DFT results

- antifluorite Li2Te (Fm-3m, #225): PBE+D3(BJ) average electron effective mass 0.35 m_e
- BiInSe3, sheet: PBE+D4 (remark: doubtful) IP 6.11 eV
- trigonal Ge2Si5Sn (P3m1, #156), -0.8% isotropic strain within the (0001) plane: DFT (r2SCAN) unit-cell edge length a 3.934 angstrom, unit-cell parameter c 13.16 angstrom, D_calc 3.808 g/cc, mean distance to the closest neighbouring atom 2.402 angstrom, minimum first-shell coordination distance d_min of Ge 2.407 angstrom, maximum first-shell Ge–neighbour separation r_max 2.529 angstrom
- cubic double perovskite Ba2O6WZn, uniaxially strained by +2.4% along [110]: HSE06@PBE calculated lowest direct bandgap 4.913 eV
- Mo4S6TeSe, sheet: hybrid DFT (HSE06) calculated lowest direct bandgap 2.144 eV
- tetragonal MoN2Zr (P4/mmm, #123): DFT-PBEsol V/N 10.8 Å³/atom
- trigonal CdMg3S2Se2 (P3m1, #156): DFT-PBE D_calc 3.301 g/cc, mean distance to the closest neighbouring atom 2.516 angstrom, unit-cell edge length a 4.175 angstrom, unit-cell parameter c 13.58 angstrom, mean bond length between the Mg site and its 4 nearest neighbours 2.542 angstrom
- monoclinic HfO8Ti3 (Cm, #8), -1% isotropic strain within the (100) plane: DFT-PBEsol maximum first-shell Ti–neighbour separation r_max 2.292 angstrom, strain along the (100) plane normal 1.230 %